Crystal, Space group, Case, Functional, Lowest ω_opt(Γ) (< 0 if imaginary) [cm^-1]
Ga2AlAs3, Imm2, +0.8% biaxial strain in the (001) plane, PBEsol, 75.02
GaNbC₂, P6₃mc, biaxially strained by -1.5% in the (11-20) plane, PBEsol, 81.86
CuAu-type In₀.₅Ga₀.₅As, -, -, LDA, 56.09
AuZn₂, I4/mmm, under uniaxial strain of +2.25% in the [110] direction, PBEsol, 100.1
YScInN3, I4mm, +1% biaxial strain in the (100) plane, r²SCAN, 109.9
ordered In₀.₅Al₀.₅N, Cm, biaxially strained by -0.8% in the (001) plane, PBEsol, 87.60
WMoPtSi₃, Amm2, -, MACE-MPA-0 (machine-learned potential), 72.10
WGeSi, I4mm, biaxially strained by -0.75% in the (001) plane, PBE, 182.9